Calculated properties

HISS gives Au on Si's site in β-Si3N4 [P63/m] (net spin 2 μB at charge +1 and 1 μB at charge 0) (remark: the spin is unsure; such barriers missed their lab check, and real ones can be far lower) a hole capture barrier E$_{b}$ (classical, CCD, initial charge state q = 0) of 0.00 eV and a Marcus barrier for valence-band hole capture by the 0 charge state of 0.00 eV.